First-principles data

Q: What does transition-state theory on ωB97M-V//r2SCAN+rVV10 give for the reaction O-H* + Ru(EtCp)2 → O-Ru(EtCp)* + EtCpH (Ru(EtCp)2 = bis(ethylcyclopentadienyl)ruthenium) at a full inhibitor layer of tris(dimethylamino)(methyl)silane (bound by SiMe(NMe2)3 + H* → SiC5H15N2* + C2H7N; 1.4 per nm²) on a-SiO2 (4.1 OH/nm²) (1.45 nm² periodic slab, gas held at 10 Pa) (remark: not checked against measurements; one patch of a glass that a learned potential made; the product can fall back, so it assumes a further step that takes 1 s; the slab has a lower form; with estimated vibrations)?
A: The log₁₀ of the net reaction rate per surface site (s⁻¹) at 150 °C, side reactions ignored is -24.9, the log₁₀ of the net reaction rate per surface site (s⁻¹) at 250 °C, side reactions ignored is -20.5 and the log₁₀ of the net reaction rate per surface site (s⁻¹) at 350 °C, side reactions ignored is -17.7.